- B$_{2}$Al$_{3}$P$_{2}$As$_{3}$ (R3m, No. 160): PET-MAD-S 1.6 (machine-learned potential) (remark: without LO-TO splitting) highest zone-center phonon 728 cm-1
- CoPSe (Pmn2$_{1}$, No. 31): MACE-MPA-0 (machine-learned potential) (remark: without LO-TO splitting) highest zone-center phonon 343 cm-1
- ordered Ba$_{0.25}$Sr$_{0.75}$O (Pm$\bar{3}$m, No. 221), at p = 4 GPa: PBEsol (remark: without LO-TO splitting) highest zone-center phonon 307 cm-1
- MgAu2ZnAl (P3m1): PBEsol (remark: without LO-TO splitting) highest zone-center phonon 301 cm-1
- La6IrO12 (R-3), +2.4% uniaxial strain along [0001], other dimensions held: MACE-MPA-0+D3(BJ) (machine-learned potential) (remark: without LO-TO splitting) highest zone-center phonon 574 cm-1
- TaPd (P4/nmm, No. 129), +1.6% strain applied along the [100] axis: SevenNet-0 (machine-learned potential) (remark: without LO-TO splitting) highest zone-center phonon 188 cm-1
- ZrTiZn (I4mm, No. 107): PET-OMat-S (machine-learned potential) (remark: without LO-TO splitting) highest zone-center phonon 241 cm-1
- Zn$_{4}$Te$_{3}$O (P$\bar{4}$3m, No. 215): PBEsol (remark: without LO-TO splitting) highest zone-center phonon 340 cm-1
- AgAu$_{2}$TeSe$_{3}$I (Cm, No. 8), +3% [001] uniaxial strain, lateral dimensions fixed: r2SCAN (remark: without LO-TO splitting) highest zone-center phonon 215 cm-1
- YZrAl$_{4}$ (F$\bar{4}$3m, No. 216): HSE06 (remark: without LO-TO splitting) highest zone-center phonon 437 cm-1
- FeN$_{4}$ (P$\bar{1}$, No. 2), -1% isotropic strain within the (001) plane: r2SCAN (remark: without LO-TO splitting) highest zone-center phonon 1211 cm-1
- Nb3MoS8 (R3m): r2SCAN+D3(BJ) (remark: without LO-TO splitting) highest zone-center phonon 400 cm-1